[GGA-PBEsol] Pt6AuSn [P4/mmm], Ga substituting for Au, 1 in 4: substitution energy = -2.04 eV
[r²SCAN+rVV10] chalcopyrite zinc germanium diarsenide, Bi atom occupying an As lattice site (Bi_As), 1-in-16 replacement (remark: doubtful: it includes the strain energy of another functional's geometry): substitution energy = 1.12 eV